Calculated properties

formula  symmetry  system  theory  remark  formation energy from the elements [eV atom⁻¹]  measured
BiS2  C2/m  -  TPSS  doubtful: it includes the strain energy of another functional's geometry  -0.3  -
Sr6MgCdIr2O12  R32  -  PBE  doubtful: it includes the strain energy of another functional's geometry  -2.2  -
Tl2ZnCl4  P21  -  SCAN  doubtful: it includes the strain energy of another functional's geometry  -1.2  -
Fe<sub>3</sub>Co  Pmma  -  PBEsol  -  0.0  -
SnGe<sub>2</sub>S<sub>5</sub>O  P1  -  PBEsol  -  -0.5  -
PbCl2-type ThS<sub>2</sub>  -  -  rSCAN  doubtful: it includes the strain energy of another functional's geometry  -2.3  formation enthalpy -626 kJ/mol (298.15 K)
Al<sub>3</sub>InS<sub>6</sub>  R3  -  MACE-MPA-0 (machine-learned potential)  -  -0.9  -
Hf<sub>6</sub>CN<sub>5</sub>  C2/m  -  SCAN  doubtful: it includes the strain energy of another functional's geometry  -1.9  -
In<sub>6</sub>Te<sub>5</sub>S  -  sheet  LDA  doubtful: it includes the strain energy of another functional's geometry  -0.3  -
PbSbAsO<sub>6</sub>  P312  -  PBE  -  -1.3  -
Pb<sub>2</sub>SSe  Pmn2<sub>1</sub>  -  PET-OMAD-S (machine-learned potential)  doubtful  -0.5  -
1T-TaS<sub>2</sub>  P-3m1  sheet, number of layers: 1  LDA  -  -1.2  -
LiFeP  P4/nmm  -  PBE  -  -0.7  -
Hf12CoAgBi4  P-62m  -  PBE  -  -0.2  -
ScIn<sub>2</sub>AlN<sub>4</sub>  Cm  -  PBEsol  -  -0.7  -
CdZnSeS  I212121  -  PET-OMat-S (machine-learned potential)  -  -0.7  -